Relaxed structures from a DFT study of interstitial H near the interface of HfO2/SiO2 on Si0.75Ge0.25(001) strained to Si

They can include metastable forms and reference structures, such as a clean host or a free molecule. Learned potentials proposed many of the starting structures, and made any amorphous part.

A periodic cell (Ge44H9Hf66O260Si200, charge -1), relaxed in HSE06:
579
Lattice="10.8885 10.8885 0 -10.8885 10.8885 0 1.0626 -0.3853 38.1647" pbc="T T T"
O -2.584 8.133 0.138
O -8.059 13.649 0.091
O 2.831 13.648 0.091
O -2.585 19.021 0.14
Si -1.424 9.268 0.21
Si -6.857 14.745 0.237
Si 4.032 14.745 0.236
Si -1.424 20.156 0.213
Si 1.584 1.744 0.339
Si 1.987 7.063 0.301
Si -6.839 9.389 0.282
Si 4.054 9.39 0.29
Si 1.586 12.632 0.339
Si 1.983 17.949 0.3
Si -3.694 6.984 0.408
Si -3.694 17.872 0.411
Si -1.769 3.563 0.501
Si -3.408 12.687 0.507
Si 7.481 12.686 0.508
Si -1.77 14.453 0.501
Si 0.233 8.139 1.508
Si 0.232 19.027 1.511
Si 3.047 5.502 1.644
Ge -5.318 8.183 1.629
Ge 5.573 8.182 1.638
Ge -8.077 10.942 1.551
Si -2.395 10.934 1.642
Ge 2.812 10.943 1.555
Si 8.494 10.933 1.646
Si -5.23 13.662 1.624
Si 5.659 13.663 1.625
Si 3.047 16.391 1.643
Ge -2.6 5.386 1.739
Ge -2.6 16.275 1.743
Ge 0.048 2.756 1.768
Ge 0.049 13.644 1.767
Si -6.612 12.259 2.939
Si 4.278 12.261 2.942
Ge 1.533 4.214 3.001
Si -1.092 6.786 2.955
Si -9.389 9.526 2.976
Si 1.498 9.525 2.976
Ge -3.896 9.615 2.971
Ge 6.997 9.614 2.98
Ge 1.532 15.104 3
Si -1.092 17.675 2.96
Si -3.993 4.098 3.14
Si -6.572 6.807 3.106
Si 4.315 6.803 3.11
Si -3.996 14.985 3.14
Si -1.14 1.292 3.176
Si -1.142 12.18 3.173
Ge -2.507 8.154 4.334
Ge -2.502 19.042 4.347
Si -2.562 2.717 4.424
Si 0.175 5.508 4.437
Si -7.996 8.202 4.368
Si 2.89 8.2 4.369
Si -5.299 10.93 4.375
Si 5.59 10.932 4.38
Ge -7.977 13.62 4.353
Si -2.564 13.603 4.423
Ge 2.911 13.624 4.353
Si 0.176 16.396 4.44
Si -5.26 5.479 4.514
Si 5.626 5.474 4.518
Si -10.65 10.845 4.474
Si 0.234 10.844 4.472
Si 1.54 6.855 5.747
Si -3.938 12.258 5.745
Si 6.954 12.261 5.748
Si 1.544 17.747 5.747
Si 1.568 1.37 5.802
Si -1.179 4.098 5.778
Si 4.234 4.102 5.778
Si -3.867 6.837 5.818
Si 7.019 6.83 5.821
Si -1.179 9.517 5.76
Si 9.721 9.519 5.769
Si -6.628 9.552 5.765
Si 4.259 9.55 5.765
Si 1.564 12.259 5.797
Si -1.181 14.986 5.776
Si 4.235 14.998 5.774
Ge -2.562 10.888 7.126
Ge 8.332 10.892 7.128
Ge -5.302 13.605 7.141
Ge 5.587 13.614 7.136
Si 0.187 2.735 7.156
Si -2.504 5.478 7.167
Ge 2.876 5.477 7.151
Ge 0.145 8.149 7.157
Si -5.253 8.202 7.16
Si 5.632 8.197 7.158
Si -7.946 10.933 7.166
Si 2.936 10.934 7.159
Si 0.184 13.624 7.152
Si -2.505 16.36 7.17
Ge 2.882 16.372 7.151
Ge 0.16 19.039 7.168
Si -1.174 1.372 8.511
Ge -3.918 4.131 8.531
Si 1.518 4.105 8.547
Si -6.592 6.824 8.526
Si 4.287 6.816 8.523
Ge -9.345 9.574 8.54
Ge 1.522 9.576 8.52
Si -1.183 12.258 8.506
Ge -3.92 15.008 8.534
Si 1.515 14.999 8.536
Si -1.189 6.8 8.596
Si -3.912 9.545 8.562
Si 6.982 9.538 8.55
Si -6.622 12.262 8.587
Si 4.265 12.266 8.571
Si -1.191 17.691 8.592
Si 2.92 2.793 9.905
Si -5.288 5.477 9.934
Si 5.598 5.471 9.927
Ge -7.944 8.174 9.943
Si -2.557 8.189 9.935
Ge 2.913 8.175 9.913
Si 8.331 8.187 9.934
Si -5.227 10.925 9.946
Si 0.111 10.901 9.898
Si 5.659 10.923 9.914
Si 11.004 10.893 9.903
Ge -2.553 13.585 9.937
Ge 8.331 13.593 9.929
Si 2.918 13.688 9.887
Si 0.185 16.34 9.94
Si 0.184 5.448 9.951
Si 1.52 1.391 11.126
Si 1.514 12.297 11.113
Si 4.313 9.56 11.227
Si -1.21 4.105 11.273
Si -3.934 6.835 11.272
Si 1.543 6.811 11.32
Si 6.941 6.831 11.258
Si -6.548 9.559 11.288
Si -1.226 9.554 11.339
Si 9.665 9.551 11.341
Si -1.215 15.006 11.262
Si 4.277 15.01 11.342
Si 1.538 17.705 11.314
Si 4.283 4.122 11.352
Si 6.979 12.237 11.37
Si -3.915 12.25 11.403
Ge 0.129 2.64 12.546
Ge -7.979 10.979 12.515
Ge 2.918 10.996 12.472
Ge 0.144 13.562 12.536
Ge -2.586 5.473 12.67
Si 2.964 5.547 12.707
Ge -5.229 8.19 12.747
Si 0.177 8.188 12.662
Ge 5.598 8.198 12.673
Si 5.629 13.621 12.733
Ge -2.583 16.367 12.654
Si 2.947 16.429 12.694
Si 0.169 19.056 12.666
Si -2.576 10.875 12.796
Si 8.279 10.857 12.774
Si -5.247 13.652 12.777
Ge 1.538 4.075 13.852
Si -9.303 9.58 13.888
Si 1.61 9.601 13.853
Ge 1.527 14.986 13.886
Si -1.175 6.849 14.049
Si -6.63 12.223 14.049
Si 4.244 12.228 14.033
Si -1.228 17.76 14.034
Si -1.146 12.221 14.056
Si 9.727 12.172 14.058
Si 6.956 14.984 14.132
Si 4.232 6.925 14.181
Ge 6.955 9.469 14.243
Si -3.921 15.048 14.162
Si 4.208 17.802 14.185
Ge -3.878 9.525 14.342
Si 2.606 2.499 15.201
Si -0.005 5.204 15.195
Si 2.614 13.399 15.205
Si -0.036 16.142 15.189
Si 0.495 0.162 15.328
Si -2.204 2.958 15.29
Si -7.665 8.773 15.347
Si 3.236 8.787 15.312
Si 5.03 10.425 15.315
Si 0.525 11.076 15.281
Si -2.206 13.883 15.302
Si -5.062 5.749 15.432
Si -5.866 10.425 15.375
Si 5.947 5.91 15.456
H 9.374 9.294 15.483
Si -2.656 7.824 15.614
Si 8.42 8.081 15.623
O 1.518 1.395 15.689
O 1.539 12.279 15.717
O -1.108 4.1 15.757
O 7.13 6.935 15.81
O -1.099 15.006 15.776
O -3.843 6.743 15.87
H 0.748 5.811 16.313
H 0.73 16.747 16.301
O 3.057 3.29 16.546
O -2.726 13.105 16.648
O 8.155 13.094 16.643
O 3.078 14.158 16.565
O 0.292 10.26 16.693
H 5.291 10.847 16.722
O 2.465 8.667 16.794
H -5.62 10.856 16.782
O 2.473 19.539 16.834
O 0.361 21.216 16.796
O 5.226 5.49 16.871
O 5.143 16.257 16.864
O -2.004 8.048 17.113
O -2.064 18.831 17.262
Si 1.269 9.368 17.651
Si 1.296 20.261 17.715
Si 2.619 3.39 18.093
Si 2.619 14.234 18.108
O 6.499 14.419 18.102
O -4.381 14.465 18.077
O 1.098 3.991 18.232
O -0.84 5.904 18.171
Si -3.007 13.617 18.152
Si 7.887 13.59 18.152
O 1.104 14.827 18.246
O -0.748 16.785 18.242
Si 5.356 4.695 18.253
Si -1.098 7.492 18.345
O 0.325 8.251 18.346
Si 5.333 15.518 18.274
Si -1.076 18.363 18.412
O 0.341 19.161 18.413
O -1.631 3.454 18.629
O -1.631 14.344 18.646
O 3.858 4.245 18.726
O -8.181 12.811 18.744
O 2.702 12.759 18.739
Si -0.363 4.481 18.797
O 1.943 10.249 18.833
O 3.85 15.07 18.781
Si -0.339 15.342 18.829
O -8.864 10.253 18.872
O -3.412 12.397 19.116
O 7.517 12.363 19.114
O -4.946 5.57 19.449
O 5.948 5.588 19.473
Si 2.067 11.626 19.674
Si -8.784 11.654 19.675
O -1.862 7.741 19.786
O -1.817 18.584 19.874
O 0.597 1.267 20.048
O -4.214 10.081 20.132
O 6.712 10.056 20.148
O 0.573 12.155 20.059
O -0.161 4.705 20.375
Si -3.35 11.444 20.401
Si 7.572 11.421 20.408
O -0.132 15.527 20.414
O -1.759 11.144 20.61
O 9.163 11.134 20.629
Si -4.506 5.181 20.959
O 2.927 11.446 21.026
O -7.921 11.492 21.027
Si -4.504 16.069 20.974
Si -0.458 1.025 21.217
O -3.065 4.529 21.247
Si -0.491 11.909 21.22
O -3.058 15.426 21.263
Si -1.685 7.975 21.38
Hf -4.882 8.791 21.443
Si -1.673 18.851 21.45
Hf 6.02 8.775 21.452
O -5.606 15.038 21.605
O 5.276 15.05 21.599
O 6.373 6.641 21.698
O -4.511 6.651 21.665
O 3.26 5.76 21.839
O -0.526 8.933 21.779
O -3.815 12.1 21.796
O 7.092 12.088 21.792
O 3.242 16.647 21.839
O -0.556 19.848 21.866
Hf -1.171 4.455 21.979
O -6.722 8.222 22.05
Hf -1.171 15.331 21.999
O -0.834 2.404 22.065
O 4.173 8.225 22.072
O -0.858 13.279 22.082
O -1.566 6.563 22.229
O -3.033 8.545 22.194
O 7.849 8.523 22.241
O 2.848 3.154 22.34
O 1.572 7.705 22.311
O 2.854 14.031 22.334
O -1.541 17.444 22.305
O 1.566 18.607 22.318
Si 3.892 4.367 22.362
Si 3.884 15.256 22.356
O 0.219 0.289 22.495
Si 3.028 7.186 22.543
O 0.165 11.155 22.498
Si 3.022 18.079 22.536
O -5.447 10.241 22.739
O 5.441 10.239 22.735
Hf -7.751 11.931 22.935
Hf 3.134 11.918 22.929
O 0.39 4.802 23.314
Hf 0.707 9.229 23.29
O 0.388 15.679 23.327
Hf 0.722 20.133 23.319
O -8.263 9.962 23.45
O 2.604 9.954 23.449
Hf -3.31 6.622 23.48
Hf -3.315 17.5 23.512
Hf -4.304 11.73 23.682
Hf 6.589 11.726 23.675
O -5.996 12.814 23.737
O 4.896 12.808 23.726
O 1.599 1.826 23.906
O 1.589 12.702 23.885
O 3.844 4.594 24.019
O -4.416 4.998 23.991
O 3.843 15.481 24.012
O -4.423 15.874 24.007
Hf -0.44 1.547 24.107
O -2.033 4.858 24.107
Hf -0.448 12.422 24.114
O -2.036 15.733 24.142
O 3.348 7.201 24.216
O -5.002 7.594 24.216
O 5.881 7.588 24.241
O -2.481 12.856 24.179
O 8.416 12.866 24.165
O 3.354 18.094 24.21
Hf 1.847 3.833 24.344
Hf -6.429 9.185 24.288
Hf 4.456 9.181 24.283
Hf 1.847 14.71 24.344
O 0.575 7.822 24.821
O 0.582 18.715 24.836
Hf -0.465 6.028 24.888
O -2.163 7.43 24.942
O -0.245 10.601 24.898
O 10.649 10.615 24.897
Hf -0.464 16.919 24.891
O -2.163 18.319 24.964
O -4.663 10.147 25.058
O 6.224 10.148 25.055
Hf 5.04 5.904 25.169
O -7.17 11.215 25.249
O 3.715 11.214 25.233
Hf -3.389 14.481 25.193
Hf 7.504 14.487 25.177
Hf 5.044 16.796 25.153
O 0.114 3.063 25.424
O 0.121 13.937 25.428
O 1.372 5.481 25.624
O 1.376 16.366 25.622
O -4.319 12.555 25.695
O 6.579 12.558 25.683
Hf -6.355 13.067 25.874
Hf 4.541 13.066 25.86
O 2.715 3.008 26.064
O 2.719 13.885 26.059
O -5.305 14.885 26.117
O 5.589 14.886 26.097
Hf 2.156 7.312 26.173
O -7.177 8.767 26.189
O 3.709 8.768 26.187
Hf 2.161 18.196 26.177
O -4.192 6.262 26.496
O 6.7 6.255 26.506
O 3.749 6.019 26.68
O -2.279 9.756 26.683
O 8.615 9.759 26.687
O 3.757 16.903 26.674
O -1.104 5.99 26.766
O -1.094 16.878 26.775
Hf -2.588 7.57 26.941
Hf -4.058 10.638 26.916
Hf 6.833 10.637 26.912
O 1.463 0.767 27.025
Hf 8.304 7.569 26.954
O 1.283 9.112 27.037
Hf -0.359 10.416 26.951
Hf 10.533 10.423 26.952
O 1.458 11.65 27.022
O 1.284 20.003 27.041
O -2.901 3.746 27.074
Hf -7.864 10.462 27.078
Hf 3.025 10.463 27.07
O -2.903 14.63 27.088
O -0.955 1.449 27.209
O -0.96 12.332 27.21
Hf 0.939 2.705 27.322
Hf 0.939 13.587 27.323
O -6.196 11.786 27.522
O 4.696 11.782 27.509
O -4.387 8.819 27.726
O 6.505 8.82 27.726
Hf -4.377 4.909 28.059
Hf -4.377 15.795 28.072
O 1.94 6.893 28.233
O -0.912 7.925 28.18
O 1.947 17.781 28.233
O -0.912 18.812 28.192
O 7.262 12.02 28.343
O -0.502 3.906 28.364
O -3.626 12.017 28.351
O -0.5 14.788 28.368
O 2.239 3.778 28.487
Hf -2.013 13.373 28.548
Hf 8.874 13.379 28.542
O 2.241 14.663 28.484
O 4.908 14.565 28.635
Hf 3.378 5.46 28.661
O -2.863 6.164 28.708
O -5.984 14.567 28.652
Hf 3.381 16.345 28.656
O -2.859 17.048 28.718
Hf -0.931 5.849 28.905
Hf -0.927 16.732 28.91
O -5.671 6.39 29.011
O 5.216 6.392 29.014
O -8.114 9.706 29.043
O 2.774 9.708 29.036
O -0.267 10.317 29.033
O 10.624 10.319 29.031
Hf 0.832 8.5 29.138
Hf 0.833 19.387 29.141
Hf -5.294 12.76 29.368
Hf 5.594 12.761 29.36
O 0.919 1.859 29.525
O 0.919 12.744 29.523
Hf -5.123 8.327 29.553
Hf 5.764 8.33 29.552
O -3.591 14.337 29.578
O 7.297 14.342 29.571
O -5.483 10.478 29.819
O 5.403 10.48 29.814
O -7.16 12.387 30.065
O 3.728 12.389 30.057
O 0.173 6.927 30.274
O 0.181 17.81 30.276
Hf 2.354 2.961 30.366
O -1.62 12.746 30.437
O 9.265 12.749 30.431
Hf 2.353 13.848 30.364
O 2.887 5.098 30.542
O -3.511 8.207 30.535
O 7.376 8.21 30.534
O 2.892 15.982 30.539
Hf -7.278 10.359 30.69
Hf 3.607 10.36 30.685
Hf 0.002 11.36 30.745
Hf 10.89 11.362 30.745
O -1.348 4.636 30.914
O -1.348 15.523 30.917
O 0.902 9.346 31.046
O 0.895 20.234 31.048
O -6.475 8.473 31.062
O 4.411 8.476 31.059
O -5.037 13.371 31.411
O 5.851 13.373 31.404
Hf -2.961 14.115 31.565
Hf 7.926 14.116 31.559
O 1.943 0.831 31.763
O 1.06 3.672 31.827
O 1.946 11.722 31.761
O 1.06 14.561 31.826
Si -0.309 4.481 32.128
Si -3.176 8.395 32.1
Si 7.712 8.396 32.1
Si -0.308 15.369 32.131
O 3.506 3.376 32.224
O -3.819 4.911 32.239
O 3.506 14.262 32.223
O -3.819 15.799 32.244
Hf 0.27 7.852 32.303
Hf 0.269 18.739 32.304
O 2.394 7.202 32.422
O -1.719 7.831 32.357
O -1.01 10.969 32.44
O 9.877 10.975 32.439
O 2.395 18.09 32.421
O -1.72 18.718 32.355
O -3.423 9.937 32.486
O 7.466 9.938 32.485
Hf 2.512 5.175 32.62
Hf 2.513 16.063 32.618
Si -6.064 13.475 32.676
Si 4.827 13.475 32.673
O 0.35 5.798 32.775
O -3.075 12.578 32.796
O 7.81 12.581 32.792
O 0.35 16.685 32.778
O -4.383 7.577 32.913
O 6.505 7.577 32.912
O -7.677 9.828 32.865
O 3.212 9.829 32.863
O -6.643 11.995 33.04
O 4.249 11.995 33.037
O 4.729 5.942 33.102
Hf -6.835 7.94 33.125
Hf 4.053 7.941 33.124
Si -2.477 11.121 33.09
Si 8.409 11.124 33.089
O 4.73 16.829 33.101
O -1.122 3.572 33.234
Si -4.512 5.928 33.248
Si 6.376 5.929 33.249
Si -8.15 11.349 33.153
Si 2.742 11.351 33.151
O -1.121 14.459 33.236
O -5.467 14.189 34.013
O 5.423 14.188 34.011
O 0.291 8.705 34.093
O 0.289 19.593 34.094
O 1.912 0.77 34.465
O 1.913 11.662 34.462
O 2.438 5.19 34.579
O 2.439 16.077 34.577
O -3.704 5.829 34.659
O -2.629 10.939 34.712
O 8.259 10.942 34.71
O -3.707 16.721 34.662
Si -0.912 3.417 34.894
Si -0.913 14.305 34.897
O 3.416 7.597 34.977
O 3.416 18.483 34.978
O 0.614 2.868 35.233
O 0.614 13.757 35.235
O -1.266 4.892 35.432
O -1.631 7.446 35.401
O -2.101 13.371 35.424
O 8.788 13.372 35.423
O -1.269 15.78 35.434
O -1.632 18.334 35.404
O 3.477 2.515 35.489
Si -0.138 8.124 35.526
O 3.478 13.405 35.487
Si -5.787 13.663 35.54
Si 5.102 13.664 35.538
Si -0.139 19.011 35.527
Si 1.947 1.939 35.596
Si -2.407 6.045 35.623
Si 2.437 6.439 35.601
Si 1.948 12.829 35.596
Si -2.409 16.934 35.626
Si 2.437 17.324 35.6
Si -3.092 12.112 35.72
Si 7.798 12.113 35.72
O -4.702 12.438 35.66
O 6.188 12.44 35.66
O 0.932 6.969 35.876
O 0.931 17.855 35.873
O -0.085 9.191 36.778
O -5.458 14.65 36.794
O 5.431 14.651 36.793
O -0.084 20.077 36.78
O 1.858 12.129 37.049
O 1.856 1.242 37.05
O 2.833 5.865 37.07
O -3.03 5.979 37.116
O 2.83 16.75 37.07
O -3.031 16.868 37.12
H -5.133 9.578 37.236
H 5.764 9.58 37.246
O -2.789 11.655 37.226
O 8.101 11.655 37.226
H -0.22 3.61 37.343
H -0.222 14.503 37.344
O -6.892 7.91 37.976
O 4.004 7.91 37.979
